According to r²SCAN+SOC, VB3 in R-3m (on the lattice of WB3) has a density of states within about 0.2 eV of the Fermi energy of 0.435 states/eV per atom.
At the rVV10 level, VF2Cl2 in P2/c (at 4.5 GPa) shows a spin polarization near EF of 100 % and a largest local spin magnetic moment μ_spin of 0.868 μB.
According to PBEsol, TaMo2CrO6 in R3 (remark: doubtful) has an average volume per atom of 10 A^3/atom.
At the AK13 level, CaTlSeCl in R3m shows a theoretical energy band gap of 3.9 eV.
According to r²SCAN+D3(BJ), La2YCuO6 in P2/m has a directionally averaged hole effective mass (harmonic mean) of 2.310 m_e.
At the r²SCAN+rVV10 level, CaLaNi2As2 in P-3m1 shows a ΔEf of -1.1 eV atom⁻¹.
At the HSE06 level, W4Cu in I4/mmm (remark: doubtful: it includes the strain energy of another functional's geometry) shows a ΔEf of 0.3 eV atom⁻¹.
According to LDA, MgPt5As in P4/mmm has a theoretical energy band gap of 0.0 eV.
At the HSE12s level, VMoC2 in R3m shows a Debye temperature ΘD from the average sound velocity of 881.2 K.
According to PBEsol, BaPdCdGa in R3m (remark: without LO-TO splitting) has an ω_max(Γ) of 173 1/cm.
According to PET-MAD-S 1.6 (machine-learned potential), Ir4Sn3Pb5 in P-43m has an average volume per atom of 23 A^3/atom.
At the r2SCAN level, Pd5PtCu2 in I4/mmm shows a density of states within about 0.4 eV of the Fermi energy of 1.217 states/eV per atom, a maximum zone-centre phonon frequency ω_max of the modelled cell of 230.9 1/cm and a mixing energy relative to Pt3Cu and Pd3Cu in the P4/mmm structure of -5.426 meV atom⁻¹.
At the SevenNet-0 (machine-learned potential) level, Li4HgN2 in R-3m shows a K0 of 66 GPa.
At the MACE-MPA-0+D3(BJ) (machine-learned potential) level, Mo3S3Se2Te in Cm (-1.5% biaxial strain in the (001) plane) (remark: without LO-TO splitting) shows an ω_max(Γ) of 429 1/cm.
At the rSCAN level, BaPdGeSi2 in I4mm shows a density of states within about 0.2 eV of the Fermi energy of 0.338 states/eV per atom.
At the r²SCAN+rVV10 level, BaIrCoB2 in I-4m2 shows an average volume per atom of 16 A^3/atom.
At the HISS level, YPd2Al3 in P6/mmm (+1.5% biaxial strain in the (10-10) plane) shows a density of states within about 0.2 eV of the Fermi energy of 0.346 states/eV per atom, a total energy per atom referenced to zero strain of 5.897 meV atom⁻¹ and a half-trace of the in-plane stress tensor (compression negative) of 3.587 GPa.
At the PBEsol level, RuAl2 in I4/mmm (+2.25% uniaxial strain along [001]) shows a total energy per atom referenced to zero strain of 4.437 meV atom⁻¹ and a tension-positive uniaxial stress of 4.483 GPa.
According to HSE06, KLuIn2Br6 in R3 has a theoretical Eg (direct) of 4.444 eV, a directionally averaged hole effective mass (harmonic mean) of 1.873 m_e, a G_VRH of 3.25 GPa, a Young's modulus E in the Hill approximation of 8.93 GPa, an elastic modulus C11 of 18.93 GPa and an elastic modulus C12 of 14.16 GPa.
According to r²SCAN+D3(BJ), Na2PtI6 in R-3 has a lowest zone-centre optic mode frequency (negative when imaginary) of 33.58 1/cm.
According to PET-MAD-S 1.6 (machine-learned potential), HfZr2TiN4 in P-6m2 has a K0 of 235 GPa.
According to PBEsol, SrPd2Ga3 in P6/mmm has a density of states within about 0.2 eV of the Fermi energy of 0.559 states/eV per atom, a G_VRH of 41.58 GPa, a Young's modulus E in the Hill approximation of 109.0 GPa, an elastic modulus C11 of 136.3 GPa, an elastic modulus C12 of 54.52 GPa and an elastic modulus C13 of 78.54 GPa.
At the PBEsol level, MoNi2Cu in P4/mmm shows an elastic modulus C33 of 256.3 GPa, an elastic modulus C44 of 144.6 GPa, an orientationally averaged unscreened plasma frequency of 5.674 eV, an unscreened plasma energy in the basal plane of 5.830 eV, a Drude plasma energy ħω_p along the c axis of 5.348 eV and a directionally averaged resistivity–mean free path product of 8.570 10⁻¹⁶ Ω m².
At the PBEsol level, ordered AlP0.4As0.6 in I-4m2 (+1% biaxial strain in the (110) plane) shows a theoretical Eg (direct) of 1.407 eV.